First-principles data

formula	space group	system	functional	remark	result
(111) low cordierite Al<sub>4</sub>Mg<sub>2</sub>Si<sub>5</sub>O<sub>18</sub> surface	-	half a layer of O termination above MgO	r²SCAN	-	calculated electronic band gap of the surface 2.38 eV
SrAg<sub>0.75</sub>Cu<sub>0.25</sub>As	No. 194	configurationally random alloy	HSE	-	calculated E<sub>gap</sub> 0.5 eV
beta-Ga2O3	C2/m	Ca on Ga's site next to N on O's site	HSE	-	association energy for Ca<sub>Ga</sub>′ + N<sub>O</sub><sup>••••</sup> ⇌ (Ca<sub>Ga</sub>-N<sub>O</sub>)<sup>•••</sup> (positive if bound) 1.55 eV; association energy for Ca<sub>Ga</sub>′ + N<sub>O</sub><sup>×</sup> ⇌ (Ca<sub>Ga</sub>-N<sub>O</sub>)′ (positive if bound) -0.52 eV; association energy for Ca<sub>Ga</sub>′ + N<sub>O</sub>′ ⇌ (Ca<sub>Ga</sub>-N<sub>O</sub>)′′ (positive if bound) -0.98 eV
Sn<sub>2</sub>CdBeAs<sub>4</sub>	No. 82	vacancy on the Be sublattice, under the most favorable growth conditions for the defect	r2SCAN+rVV10 with HSE06 band edges	further charges may be stable	defect formation energy at the valence band maximum (q = +2) 1.96 eV; defect formation energy at the valence band maximum (q = 0) 1.57 eV; defect formation energy at the valence band maximum (q = -1) 1.75 eV; defect formation energy at the valence band maximum (q = -2) 1.91 eV